DFT results

formula & space group & system & method & remark & result \\
\hline
HfZrO4 (HZO) & Cmmm & point defect La(Zr) & DD-RSH-CAM & a lower state may be missing; the carriers may be the host's own; a charge may not be stable; a further charge may be stable; this method missed its lab check & maximum stable charge state, q_max 1 e \\
quartz (silicon dioxide) & P3221 & (O(i)–Sn(Si)) defect complex, charge +1, spin 1/2, about C1 symmetry, nucleus: Si with 4 O at 1.61 to 1.62 Å, 3.67 Å from the atom with the most spin & DD-PBE0 on HSE06 geometries & the isotropic part lacks core polarization & isotropic hyperfine constant a(²⁹Si) 0.21 MHz; b(²⁹Si) (A∥ = a + 2b) -0.27 MHz \\
cyclo[C(CHC)CHCHCHCHCH](ads) + O(ads) → cyclo[C(CHC)CHCCHCHCH](ads) + OH(ads) on Ru(10-11) & - & - & harmonic transition-state theory on rev-vdW-DF2 & this method missed its lab check on barriers; close to its periodic image, so may depend on the cell's size & log10 of the site-normalized forward rate constant in s⁻¹ at unit coverages, 200 °C -5.4; log10 of the site-normalized forward rate constant in s⁻¹ at unit coverages, 300 °C -2.2; log10 of the site-normalized forward rate constant in s⁻¹ at unit coverages, 400 °C 0.1; log10 of the reverse rate constant in s⁻¹ at 300 °C, per site at unit coverages 4.2 \\
bare Mo(110) & - & C atom (in CH3N; bonded to 3 H and N) of the adsorbed product of the step NMe2* → NMe* + CH3* (earlier: NMe2 is adsorbed alone), coverage 0.89 per nm² & r2SCAN+rVV10 & the product may have lower forms & d_C-H 1.09 Å; d_C-N 1.47 Å; vertical offset Δz from the highest non-H atom of the pre-adsorption surface 2.8 Å \\
TaN (tantalum mononitride) & P-6m2 & Co diffusing by the vacancy mechanism, on the Ta sublattice, in a pair with one Ta vacancy & PBEsol on r2SCAN geometries & not checked against measurements; activation energies built on it missed their lab check & migration barrier within the (001) plane 3.02 eV; upper bound on the 3D migration barrier 3.92 eV; energy of the highest solute–vacancy exchange transition state above the lowest-energy solute–vacancy pair 1.52 eV \\
Mo atom dissolved interstitially in amorphous SiBCN with 8% H content & - & q = 0 e, averaged over the simulation cells & HSE06 on r2SCAN geometries & not checked against measurements; the glass is a bond-switching model; an electronic state is unsure; the guest binds to a flaw of the glass in some cells; a lower path may be missing & migration energy barrier to a distance of 10 Å, referenced to the lowest site 4.87 eV \\
amorphous InGaZnO4 generated with a cooling rate of 3 K/ps & - & O atom (bonded to 3 Ga; 3.09 Å from the defect) at an O vacancy (charge +2; the missing O was bonded to 2 In and 1 Zn; nearest metals In at 2.2 Å, Zn at 2.5 Å, Ga at 2.9 Å, In at 3.4 Å and Zn at 3.5 Å) & LAK on r2SCAN geometries & such values missed their lab check; a learned potential made the glass & C_Q(¹⁷O) 5.61 MHz \\
(111)-oriented Si slab terminated with one H per top atom and then given 5.2 F-for-H substitutions per nm² & - & recoil ejection of F from the surface, T = 0 K, cell area A = 1.15 nm², E_recoil = 6.702 eV, outward and ⊥ surface, outermost F bound to 1 surface Si, single trajectory & r2SCAN molecular dynamics & - & F restoring force (t = 6.86 fs) 4.10 eV/Å; F restoring force (t = 15.21 fs) 3.05 eV/Å; F restoring force (t = 24.21 fs) 2.29 eV/Å; F restoring force (t = 37.71 fs) 1.00 eV/Å; F restoring force (t = 54.21 fs) 0.37 eV/Å; F restoring force (t = 72.21 fs) 0.26 eV/Å \\
OH on fluorinated m-ZrO2(-111), surface F density 18.0 × 10¹⁴ cm⁻² & - & intact molecule, surface coverage 0.75 nm^-2 & HSE06-D3//r2SCAN+rVV10 & not checked against measurements; the surface is metastable, as it has a lower form & adsorption energy E_ads (negative = exothermic) -0.66 eV \\
aqueous cleavage of the Si-O bond of Si((CH2)3NH2)(OH)2-OSiH3 (a cluster model of a low-k film or a silane's monolayer) by HF & - & 3 extra explicit H2O, [etchant] = 1 M, associative pathway & LC-ωPBE-D3(BJ)/SMD//B3LYP-D4 & this method missed its lab check & ΔG‡ at 25 °C (maximum rise in G from the reactants or any prior minimum) 58.0 kJ/mol; log10 of the Eyring rate constant per bond (s⁻¹) at 25 °C and 1 M etchant 2.6 \\
amorphous BN with sp² bonding & - & reaction B-N + NH3 → B-NH2 + H-N of one molecule with one B-N bond, attack on B bonded to 3 N, cleaving one typical 1.5 Å bond to N that links 3 B, at 114° and 115° to that bond & rev-vdW-DF2 on r2SCAN+rVV10 geometries & barely checked against measurements; the glass is a bond-switching model; other bonds change too; probably about 0.2 eV too low, to judge by coupled cluster on molecules; the highest of 2 saddles; includes the molecule's move from another atom, where it may react more easily & activation energy E_a from the lowest-energy pre-reaction state at the bond 1.89 eV \\
bare Pnma-NiSi(010) (shortest cell edge along b) & - & surface Ni atom (bonded to 4 Si, and to C and Ga of the adsorbate; 0.5 Å above the adsorbate-free surface's top heavy atom) beside intact adsorbed GaMe3, 0.89 nm⁻² coverage & PBEsol ΔSCF on r2SCAN+rVV10 geometries & its lab check passed, but had no case like this; the thin slab distorts; the surface is metastable, as it has a lower form; its calibration, in a metal, may not carry over; at best metastable, as a reacted form is lower & Ni 2p3/2 core-electron binding energy (CEBE) from E_F on a scale anchored to one measured line 853.02 eV \\
β-Si3N4(0001) with mixed OH/NH termination (6.0 and 6.0 groups per nm², respectively) & - & reaction O-H* + RuCpEt(CO)2 → O-Ru(C5H5)(CO)2* + C2H6 (RuCpEt(CO)2 = dicarbonyl(cyclopentadienyl)(ethyl)ruthenium), in-plane cell area 1.50 nm² & ωB97M-V//r2SCAN+rVV10 & r2SCAN+rVV10 missed its lab check on barriers; the slab has a lower form & activation barrier from the adsorbed state 1.38 eV; transition-state energy relative to the separated reactants 0.62 eV \\
the gas-phase reaction GeH3(hmds) → GeH3 + hmds & - & hmds: bis(trimethylsilyl)amido & r2SCAN-D4//PBE0-D3(BJ) & not checked against measurements & bond strength as the dissociation enthalpy at T = 298 K 339.6 kJ/mol \\
ZnO (zinc(II) oxide) & - & point defect Y(Zn), net charge +1 e & GGA-PBEsol & - & d_Y–O (3 nearest O) 2.12 Å; Y–O stretching force constant for the 3 nearest O neighbors 10.5 eV/Å²; interatomic distance r(Y–O) to the 4th closest O atom 2.14 Å; bond-stretching force constant k between Y and its 4th closest O atom 9.0 eV/Å² \\
amorphous mixed oxide of indium, gallium and zinc in the atomic proportions 1:1:2 & - & O atom (of a hydroxyl; neighbours Ga at 1.93 Å (which has 4 O), Zn at 2.06 Å (4 O), Zn at 2.23 Å (5 O); H at 0.995 Å; 0.99 Å from the defect) at an O vacancy holding two H (charge +2; as one H on metal and a hydroxyl; the missing O was bonded to 1 In, 1 Ga and 2 Zn; nearest metals In at 2.0 Å, Zn at 2.2 Å, Zn at 2.4 Å, Ga at 2.6 Å and Zn at 3.5 Å) & HSE06 ΔSCF on r2SCAN geometries & a learned potential made the glass; includes a lasting rearrangement of the glass; without the cell's charged background, about 0.2 eV higher per unit of positive charge & core-electron binding energy shift ΔCEBE of O 1s from the O mean in the defect-free film 1.83 eV \\
Mo monomer on Cu(100) with a quarter of the first-layer atoms replaced by Sb & - & - & transition-state theory on RPBE & not checked against measurements; the adatom is metastable, as it's lower once it enters or rearranges the surface; the added element's arrangement is assumed; the prefactor is assumed, and may be tenfold off; only a scale, as the barrier is under 3 kT & single-path rate of place exchange between adatom and surface atom at 25 °C 3.5e+12 s⁻¹; single-path rate of place exchange between adatom and surface atom at 100 °C 4.9e+12 s⁻¹; single-path rate of place exchange between adatom and surface atom at 250 °C 7.8e+12 s⁻¹; single-path rate of place exchange between adatom and surface atom at 400 °C 1.1e+13 s⁻¹ \\
gas-phase dissociative ionization e⁻ + AsCl2(NHtBu) → AsCl(NHtBu)⁺ + Cl + 2 e⁻ & - & - & r2SCAN-D4//ωB97X-D3(BJ) & not checked against measurements & thermochemical threshold E_th(0 K) 10.07 eV \\
monoclinic hafnia & P21/c & point defect Hf(i), charge +2, atom: O with 4 Hf at 2.11 to 2.22 Å, 2.1 Å from the defect & r²SCAN & - & ground-state Bader charge of O -1.32 e; Bader charge difference Δq of O (defective minus pristine crystal) -0.03 e \\
clean AlN(10-10) with adsorbed N2 & - & intact molecule, surface coverage 1.08 nm^-2 & r2SCAN+rVV10 & not checked against measurements & adsorption energy E_ads (negative = exothermic) -0.48 eV \\
W (tungsten) & Im-3m & B at a vacancy trap site, B coordinated by 5 W & r²SCAN & - & partial charge on boron from Bader analysis -0.74 e; boron atomic volume V from Bader partitioning 11.4 Å^3 \\
bare C54-phase TiSi2(001) & - & tricarbonyl(trimethylenemethane)ruthenium adsorbed on a full inhibitor layer of acetic acid (bound by AcOH → C2H3O2* + H*; 3.2 per nm²), less one molecule per cell,, in-plane cell area 1.57 nm² & r2SCAN+rVV10 & the slab has a lower form & nearest-neighbour distance from the molecule's O to surface Ti 2.25 Å; precursor Ru height above the top non-hydrogen atom of the undisturbed layer 0.9 Å; adsorbate net charge from Bader analysis -0.08 e \\
Al (aluminum) & Fm-3m & H_i–H_i defect pair, supercell with 108 lattice sites & RPBE on rescaled r2SCAN geometries & not checked against measurements; takes r2SCAN's k-mesh correction, which is too large for this functional; only an order of magnitude, with no vibrational entropy & log10 of the equilibrium association constant K = [XY]/([X][Y]) in dilute solution at 100 °C (pair and free-solute concentrations per host atom) 1.0; log10 of the equilibrium association constant K = [XY]/([X][Y]) in dilute solution at 400 °C (pair and free-solute concentrations per host atom) 0.6 \\
EtSH adsorbed on Ge(100)-(2×1), with one Cl on each dimer atom & - & coverage 0.78 per nm², intact & ωB97M-V//r2SCAN+rVV10 & not checked against measurements & adsorption energy E_ads (negative = exothermic) -0.28 eV \\